TiCo2Al2 (space group R3m); EAM (force field) (remark: doubtful: it relaxed to a cell whose proportions differ from the given one's by over 8%); compression modulus 107 GPa
Cd3SSe2(10-10) surface (space group P63mc), 11.0 Å slab; HSEsol; IP 6.28 eV
NaBTiO4 (space group I-4); DFT (PBEsol) (remark: without LO-TO splitting); top zone-centre optical mode 963 cm⁻¹
ZrRhAs (space group F-43m), neutral antisite As on the Rh sublattice, periodic cell with 24 atoms; DFT (PBEsol); calculated largest energy gap near the Fermi level 0.336 eV; calculated ε(lowest unoccupied) − ε(highest occupied) 0.336 eV
MnNiSn (space group P63/mmc), (11-20) surface, 8.6 Å film; PET-OMat-S (machine-learned potential); surface formation energy 1.11 J/m^2
Cs2PuO2Cl4 (space group C2/m), (001) surface, 11.8 Å film; vdW-DF2; maximum local spin moment 2.181 Bohr magnetons
MgSnPAs (space group I212121), Ca substituting for Mg, site fraction 1/10; HSE06 hybrid DFT (remark: doubtful: it includes the strain energy of another functional's geometry); substitutional energy -0.30 eV
SiO2 (space group C2/m), C substituting for O (site 8 of 8), site fraction 1/24; DFT (PBEsol); net μ_spin per cell 2 Bohr magnetons; maximum local spin moment 0.991 Bohr magnetons
InGa2AlAs4 (space group Amm2), Be substituting for Al, site fraction 1/4; HSE06 hybrid DFT; calculated largest energy gap near the Fermi level 1.225 eV; calculated ε(lowest unoccupied) − ε(highest occupied) 0.000 eV
Mo3RuFe8 (space group P3m1); DFT (PBEsol); N(E) within ~0.4 eV of E_F 1.183 states/eV per atom; spin polarization P close to the Fermi level 9.35 %; maximum local spin moment 1.109 Bohr magnetons
Ti2CuH2(100) surface (space group I4/mmm), 9.3 Å slab; HSE06 hybrid DFT; N(E) within ~0.2 eV of E_F 0.342 states/eV per atom
CoRh2Pd12 (space group C2/m); HISS (remark: doubtful: the cells may be in different spin or electronic states, so their differences needn't come from the stated change); N(E) within ~0.4 eV of E_F 0.442 states/eV per atom
Ba7Al10 (space group R-3m), Ge substituting for Al (site 2 of 3), site fraction 1/20; r2SCAN meta-GGA; lattice constant a 6.043 Å; c-axis lattice parameter 49.25 Å; average of the 3 shortest interatomic distances from the doping site 2.686 Å; relative change in volume per atom -0.779 %
SiGeC2 (space group Pmn21); DFT-LDA; volume per atom 11.5 Å³ per atom
AuI (space group C2/m); MS0; calculated band-gap energy 1.08 eV
SrCuFeCoF8 (space group Cmm2); PET-OMat-S (machine-learned potential); volume per atom 14.2 Å³ per atom
Y2ScGaN4 (space group C2/m), neutral Y-site vacancy, periodic cell with 32 atoms; r2SCAN meta-GGA; avg. 1NN radial relaxation around the defect (+ outward, − inward) 0.142 Å; maximum atomic displacement in the host lattice 0.390 Å
Cd4HgS4Te (space group Cm); DFT (PBEsol) (remark: without LO-TO splitting); top zone-centre optical mode 286 cm⁻¹
Ba2Y4Se3S3 (space group C2/m); SevenNet-l3i5 (machine-learned potential); Hill-averaged shear modulus G_H 29.33 GPa; Young's modulus E in the Hill approximation 76.16 GPa; largest normal-mode wavenumber at the simulation cell's Brillouin-zone center 258.3 cm⁻¹; mixing enthalpy with respect to P-3m1 BaY2S3 and P-3m1 BaY2Se3 9.751 meV/atom; Voigt-Reuss-Hill Poisson ratio ν_VRH 0.298; v_L (polycrystal) 4.463 km/s
LaNiSnSi (space group Cmcm); DFT (PBEsol); calculated band-gap energy 0.00 eV
Al5As2Sb3(11-20) surface (space group R3m), 8.4 Å slab; HSE06 hybrid DFT; calculated band-gap energy 1.43 eV
Pb7S3Se3Te (space group P1), neutral Te-on-Se antisite (site 3 of 3), 28-atom cell, from the pure elements; DFT-LDA (remark: doubtful: it includes the strain energy of another functional's geometry); E_form 0.23 eV
Mg2AgGaSeS3 (space group Cm); DFT (PBEsol) (remark: doubtful); hole effective mass (harmonic mean over directions) 0.635 m_0
Pd7CuAu (space group Cm); optPBE-vdW; volume per atom 15.5 Å³ per atom
NbMoCo4 (space group P-3m1), (10-10) surface, 4.0 Å film; HSEsol (remark: doubtful); work function Φ 3.92 eV
Rb2GeCl4Br2 (space group I4/mmm), S substituting for Cl, site fraction 1/16; vdW-DF2; calculated largest energy gap near the Fermi level 1.077 eV; calculated ε(lowest unoccupied) − ε(highest occupied) 0.000 eV
Lu2O2Se (space group P-3m1), (11-20) surface, 7.4 Å film; PBEsol+D3 (remark: doubtful: it includes the strain energy of another functional's geometry); surface formation energy 1.54 J/m^2
Fr2NbBr6(110) surface (space group Fm-3m), 15.2 Å slab; r2SCAN meta-GGA; work function Φ 4.28 eV
AlB2-type YB2(10-11) surface, 11.4 Å slab; HSE12; N(E) within ~0.2 eV of E_F 0.235 states/eV per atom
Ba3As2S8 (space group P-3m1); LAK; volume per atom 27.9 Å³ per atom
tetradymite-type Sb2SeTe2, P substituting for Sb, site fraction 1/14; r2SCAN+rVV10; lattice constant a 4.185 Å; c-axis lattice parameter 30.60 Å; average of the 6 shortest interatomic distances from the doping site 2.930 Å; relative change in volume per atom -0.749 %
Sr4Ca4MgAg3 (space group P1); r2SCAN meta-GGA; ρ 3.229 g/cm^3; mean distance to the closest neighbouring atom 3.130 Å; lattice constant a 6.871 Å; unit-cell edge length b 7.806 Å; c-axis lattice parameter 9.345 Å; average distance between Ag and its 8 nearest neighbours 3.283 Å